Computed values

compound	symmetry	theory	density of states within about 0.2 eV of the Fermi level [states/eV per atom]	mean Fermi velocity [10⁵ m/s]
TaTiC₂	P4̄m2	PBE	0.363	5.364